- lonsdaleite-type tin: r2SCAN+rVV10 (remark: doubtful) density of states within about 0.2 eV of the Fermi energy 0.025 states/eV per atom
- TaWNb2 [Fm-3m]: LDA density of states within about 0.2 eV of the Fermi energy 1.020 states/eV per atom, average Fermi velocity 6.312 10⁵ m/s
- LaGa2 [P6/mmm]: PBEsol density of states within about 0.2 eV of the Fermi energy 0.557 states/eV per atom, average Fermi velocity 4.518 10⁵ m/s, ħω_p (directional average) 3.898 eV, basal-plane Drude plasma energy ħω_p 4.143 eV, Drude plasma energy ħω_p along the c axis 3.355 eV, bulk resistivity × MFP, directional mean 16.96 10⁻¹⁶ Ω m²
- hexagonal Cu1 Zn1 [P63/mmc, no. 194]: LDA density of states within about 0.2 eV of the Fermi energy 0.298 states/eV per atom
- hexagonal Au1 Ge1 La1 [P63mc, no. 186], +1.6% strain along the [0001] axis, no transverse cell relaxation: r2SCAN+SOC (remark: doubtful) density of states within about 0.2 eV of the Fermi energy 0.238 states/eV per atom
- trigonal C1 Ta1 V1 [P3m1, no. 156]: r²SCAN density of states within about 0.2 eV of the Fermi energy 0.320 states/eV per atom, average Fermi velocity 2.939 10⁵ m/s, Hill shear modulus 125.4 GPa, modulus of elasticity (Hill average) 322.3 GPa, elastic stiffness coefficient c11 469.5 GPa, elastic stiffness coefficient c12 155.5 GPa
- trigonal Ag1 Al2 Cu1 [P3m1, no. 156]: WC (remark: doubtful) density of states within about 0.2 eV of the Fermi energy 0.271 states/eV per atom
- hexagonal Ga2 Y1 [P6/mmm, no. 191], at 4 GPa: r²SCAN density of states within about 0.2 eV of the Fermi energy 0.350 states/eV per atom, average Fermi velocity 6.941 10⁵ m/s, ħω_p (directional average) 4.924 eV, basal-plane Drude plasma energy ħω_p 5.179 eV, Drude plasma energy ħω_p along the c axis 4.371 eV, bulk resistivity × MFP, directional mean 15.02 10⁻¹⁶ Ω m²
- TaWGe [P3m1]: PBEsol density of states within about 0.2 eV of the Fermi energy 0.576 states/eV per atom, average Fermi velocity 4.507 10⁵ m/s, Hill shear modulus 64.92 GPa, modulus of elasticity (Hill average) 173.8 GPa, elastic stiffness coefficient c11 251.7 GPa, elastic stiffness coefficient c12 110.9 GPa
- B20 PtAl [P213]: PW91 density of states within about 0.2 eV of the Fermi energy 0.183 states/eV per atom
- trigonal Al1 N2 Nb1 [P3m1, no. 156], in the unit cell of WAlN2: PBE density of states within about 0.2 eV of the Fermi energy 0.508 states/eV per atom, average Fermi velocity 2.387 10⁵ m/s
- TaTiC2 [P4/mmm]: PBEsol density of states within about 0.2 eV of the Fermi energy 0.294 states/eV per atom, average Fermi velocity 6.894 10⁵ m/s, ħω_p (directional average) 6.289 eV, basal-plane Drude plasma energy ħω_p 6.292 eV, Drude plasma energy ħω_p along the c axis 6.283 eV, bulk resistivity × MFP, directional mean 9.279 10⁻¹⁶ Ω m²
- antiperovskite Sc3SnC: PBEsol density of states within about 0.2 eV of the Fermi energy 0.490 states/eV per atom, Hill shear modulus 87.56 GPa, modulus of elasticity (Hill average) 207.3 GPa, elastic stiffness coefficient c11 242.3 GPa, elastic stiffness coefficient c12 42.75 GPa, elastic stiffness coefficient c44 80.25 GPa
- tetragonal Al1 Ru1 Ti2 [P4/mmm, no. 123], in the unit cell of Ti2RuCu: PBEsol density of states within about 0.2 eV of the Fermi energy 0.878 states/eV per atom, average Fermi velocity 2.371 10⁵ m/s, Hill shear modulus 70.97 GPa, modulus of elasticity (Hill average) 191.0 GPa, elastic stiffness coefficient c11 294.1 GPa, elastic stiffness coefficient c12 153.1 GPa
- β′-TiNi2Al: PBEsol density of states within about 0.2 eV of the Fermi energy 0.856 states/eV per atom, average Fermi velocity 3.063 10⁵ m/s, Hill shear modulus 71.61 GPa, modulus of elasticity (Hill average) 189.6 GPa, elastic stiffness coefficient c11 233.4 GPa, elastic stiffness coefficient c12 152.6 GPa [experimental value: TiNi2Al (phase not stated): Young's modulus = 262.3 GPa (reaction phase in brazed joint, nanoindentation)]
- β1-Cu3Al [Fm-3m, no. 225], +0.8% isotropic strain within the (001) plane: AM05 density of states within about 0.2 eV of the Fermi energy 0.264 states/eV per atom, average Fermi velocity 11.87 10⁵ m/s, total energy per atom referenced to zero strain 0.295 meV/atom, mean in-plane stress σ∥ (positive = tensile) 0.406 GPa